| Crystal | Space group | Functional | Remark | ΔEf [eV/atom] |
|---|---|---|---|---|
| As1 In4 P2 Sb1 | Amm2 | r2SCAN | - | -0.31 |
| WReSe4 | P-6m2 | PBE | doubtful: it includes the strain energy of another functional's geometry | -0.27 |
| Ni6 O16 Sr4 W1 | Fmm2 | PBE+U | - | -1.77 |
| Cu1 Ni2 Pb1 | P3m1 | PBE | - | 0.20 |